HSE12s run on ScNi2Al2(100) slab [P4/nmm], film 7.6 angstroms in thickness finished: average DOS within approximately ±0.2 eV of the Fermi level = 0.405 states/eV per atom
r²SCAN run on YScCTe [P63mc] finished: average DOS within approximately ±0.2 eV of the Fermi level = 0.156 states/eV per atom
LDA run on Hf2Ir(001) slab [I4/mmm], film 5.2 angstroms in thickness finished: average DOS within approximately ±0.2 eV of the Fermi level = 0.825 states/eV per atom
LDA run on Sr6InAl(100) slab [I4/mmm], film 11.4 angstroms in thickness finished: average DOS within approximately ±0.2 eV of the Fermi level = 0.999 states/eV per atom
HSEsol run on MgSc2Zn(110) slab [P4mm], film 11.1 angstroms in thickness finished: average DOS within approximately ±0.2 eV of the Fermi level = 0.709 states/eV per atom
vdW-DF2 run on CoNiCuAl2 [P3m1] finished: average DOS within approximately ±0.2 eV of the Fermi level = 0.606 states/eV per atom
mBEEF run on RuGeSi [P4/nmm], (001) surface, 5.4 Å film finished: average DOS within approximately ±0.2 eV of the Fermi level = 0.524 states/eV per atom
HSE06 run on Au6In2Sn(100) slab [C2/m], film 8.7 angstroms in thickness (remark: doubtful) finished: average DOS within approximately ±0.2 eV of the Fermi level = 0.261 states/eV per atom
HISS run on Ta11W [Cmmm], (010) surface, 13.9 Å film finished: average DOS within approximately ±0.2 eV of the Fermi level = 0.933 states/eV per atom
HISS run on Mg3RhCu2In3 [P-62m] (remark: doubtful) finished: average DOS within approximately ±0.2 eV of the Fermi level = 0.313 states/eV per atom
r²SCAN run on La5YAg4(110) slab [P4/mmm], film 10.6 angstroms in thickness finished: average DOS within approximately ±0.2 eV of the Fermi level = 1.153 states/eV per atom
PBEsol run on Nb6Mo5Rh(001) slab [Immm], film 20.3 angstroms in thickness finished: average DOS within approximately ±0.2 eV of the Fermi level = 0.741 states/eV per atom
HSE12s run on Ni3Fe(110) slab [P4/mmm], film 7.0 angstroms in thickness finished: average DOS within approximately ±0.2 eV of the Fermi level = 0.272 states/eV per atom, spin polarization P close to the Fermi level = -7.80 %, max. atomic spin moment m_s = 3.494 μB
PBEsol run on BaLa2Co [R-3m] finished: average DOS within approximately ±0.2 eV of the Fermi level = 0.907 states/eV per atom, Fermi-surface average of v_F = 3.131 10⁵ m/s
PBEsol run on PdAu2Sn6, (100)-oriented film, ~10 Å thick, indexed on the ordered crystal's axes, outermost Sn replaced by In finished: average DOS within approximately ±0.2 eV of the Fermi level = 0.401 states/eV per atom
HSE06 run on WRhNi6 [I4/mmm], (100) surface, 3.6 Å film finished: average DOS within approximately ±0.2 eV of the Fermi level = 0.281 states/eV per atom, spin polarization P close to the Fermi level = 36.35 %, max. atomic spin moment m_s = 0.961 μB
HSE06 run on RuCo3(11-20) slab [P-6m2], film 7.7 angstroms in thickness finished: average DOS within approximately ±0.2 eV of the Fermi level = 0.338 states/eV per atom, spin polarization P close to the Fermi level = -25.91 %, max. atomic spin moment m_s = 2.143 μB
PBEsol+SOC run on MnSi2, (001) film, about 15 Å thick, with Au for the outermost Si finished: average DOS within approximately ±0.2 eV of the Fermi level = 0.551 states/eV per atom, max. atomic spin moment m_s = 1.846 μB, max. abs. orbital moment on a single atom = 0.036 μB
r²SCAN+D3(BJ)-ATM run on MgAu4CuAl2 [R-3m], (10-10) surface, 6.4 Å film (remark: doubtful: the cells may differ in a second way, such as a distortion that only some of them made, so their differences needn't come from the stated change) finished: average DOS within approximately ±0.2 eV of the Fermi level = 0.302 states/eV per atom
HISS run on TiRuRhIn [F-43m], (110) surface, 8.8 Å film finished: average DOS within approximately ±0.2 eV of the Fermi level = 0.326 states/eV per atom
HISS run on FeCoSi(010) slab [Pnma], film 3.7 angstroms in thickness finished: average DOS within approximately ±0.2 eV of the Fermi level = 0.194 states/eV per atom, spin polarization P close to the Fermi level = 43.46 %, max. atomic spin moment m_s = 3.130 μB
r²SCAN run on TiHf2NbC4(11-20) slab [R3m], film 4.8 angstroms in thickness finished: average DOS within approximately ±0.2 eV of the Fermi level = 0.396 states/eV per atom
r²SCAN run on SrMgCu2Zn2 [P-3m1], (11-20) surface, 4.3 Å film (remark: doubtful) finished: average DOS within approximately ±0.2 eV of the Fermi level = 0.671 states/eV per atom
r²SCAN run on FeCo5Pd2 [P3m1] finished: average DOS within approximately ±0.2 eV of the Fermi level = 0.853 states/eV per atom, spin polarization P close to the Fermi level = -67.18 %, max. atomic spin moment m_s = 3.017 μB